When Ge$_2$SnSiO$_8$ (space group Immm) is calculated with PBEsol, the directionally averaged hole effective mass (harmonic mean) is 1.322 m₀ and the mixing enthalpy with respect to Cmmm GeSiO$_4$ and Cmmm GeSnO$_4$ is 33.20 meV per atom.
When TiSnSi8C10 (space group Pm) is calculated with PBE (remark: doubtful), the directionally averaged hole effective mass (harmonic mean) is 0.659 m₀.
We ran PBE+D3 on Li4GeSiS6 (space group Cm) and found that its directionally averaged hole effective mass (harmonic mean) is 1.872 m₀.
When Ga2TeSe (space group P63mc) is calculated with PBE+D3(BJ), the directionally averaged hole effective mass (harmonic mean) is 0.149 m₀, the shear modulus (VRH average) is 17.58 GPa, the aggregate Young's modulus Y (VRH) is 43.88 GPa, the elastic stiffness coefficient c$_{11}$ is 79.10 GPa and the elastic stiffness coefficient c$_{12}$ is 20.13 GPa.